First-principles data

At the optB86b-vdW level, K<sub>2</sub>TiN<sub>2</sub> (P-3m1) ((0001) in-plane biaxial strain of -1.2%) shows a density of states within about 0.2 eV of the Fermi level of 0.444 states/eV per atom. According to DFT (PBEsol), CoNiCu (P3m1) (at 4 GPa) has a density of states within about 0.2 eV of the Fermi level of 1.035 states/eV per atom, a mean Fermi velocity of 3.051 10⁵ m/s, a spin polarisation near the Fermi level of -66.55 %, a largest spin moment on one atom of 1.545 μB, a magnetocrystalline anisotropy (positive for an easy axis) of 0.034 meV/atom and a magnetocrystalline anisotropy per volume (positive for an easy axis) of 0.516 MJ/m³. At the DFT (PBEsol) level, CrIr2Sn (Fm-3m) shows a density of states within about 0.2 eV of the Fermi level of 0.712 states/eV per atom, a mean Fermi velocity of 2.289 10⁵ m/s, a spin polarisation near the Fermi level of 78.02 % and a largest spin moment on one atom of 2.974 μB. According to AM05, Fe3CoN4 (P-43m) (+0.5% biaxial strain in the (001) plane) has a density of states within about 0.2 eV of the Fermi level of 0.554 states/eV per atom. According to LDA (VWN), ReMoP<sub>2</sub> (P6<sub>3</sub>/mmc) has a density of states within about 0.2 eV of the Fermi level of 0.396 states/eV per atom. According to rMS-RPBEl, VNbFe<sub>4</sub> (F-43m) (using the VReFe<sub>4</sub> cell parameters) (remark: doubtful) has a density of states within about 0.2 eV of the Fermi level of 1.043 states/eV per atom, a spin polarisation near the Fermi level of -11.87 % and a largest spin moment on one atom of 1.604 μB. At the HSE06 hybrid DFT level, Sr2TiOsO6 (Fm-3m) shows a density of states within about 0.2 eV of the Fermi level of 0.445 states/eV per atom, an elastic constant C11 of 176.1 GPa, an elastic constant C12 of 218.3 GPa and an elastic constant C44 of 44.76 GPa. At the DFT (PBEsol) level, Y5CoAu4 (P4/mmm) shows a density of states within about 0.2 eV of the Fermi level of 0.704 states/eV per atom, a spin polarisation near the Fermi level of 1.17 % and a largest spin moment on one atom of 0.924 μB. At the r²SCAN+rVV10 level, ordered In<sub>0.5</sub>Al<sub>0.5</sub>S (C2/m) shows a density of states within about 0.2 eV of the Fermi level of 0.036 states/eV per atom and an energy relative to the I4/mcm structure of 61.28 meV/atom. According to DFT (PBEsol), Fe<sub>4</sub>CoPd<sub>2</sub>Ni (I4/mmm) (under biaxial strain of +2.4% in the (001) plane, other dimensions fixed) has a density of states within about 0.2 eV of the Fermi level of 0.828 states/eV per atom, a spin polarisation near the Fermi level of -63.95 %, a largest spin moment on one atom of 2.787 μB, a magnetocrystalline anisotropy (positive for an easy axis) of 0.000 meV/atom, a magnetocrystalline anisotropy per volume (positive for an easy axis) of 0.000 MJ/m³ and an orbital moment of the most magnetic element of 0.062 μB. According to optB88-vdW, Ta4VMn5 (P4/mmm) has a density of states within about 0.2 eV of the Fermi level of 0.297 states/eV per atom. At the r2SCAN meta-GGA level, LaAu4In3 (P4/mmm) shows a density of states within about 0.2 eV of the Fermi level of 0.465 states/eV per atom. At the r2SCAN meta-GGA level, Co7Ga (I4/mmm) shows a density of states within about 0.2 eV of the Fermi level of 0.570 states/eV per atom, a spin polarisation near the Fermi level of -53.63 % and a largest spin moment on one atom of 1.929 μB. At the WC level, Ti<sub>5</sub>ZnTl<sub>2</sub> (I4/mmm) shows a density of states within about 0.2 eV of the Fermi level of 1.102 states/eV per atom. At the r2SCAN meta-GGA level, ordered SbGaS<sub>0.5</sub>Te<sub>2.5</sub> (Cm) shows a density of states within about 0.2 eV of the Fermi level of 0.122 states/eV per atom. At the HSE12s level, Sc3Au2Hg (P4/mmm) shows a density of states within about 0.2 eV of the Fermi level of 0.459 states/eV per atom.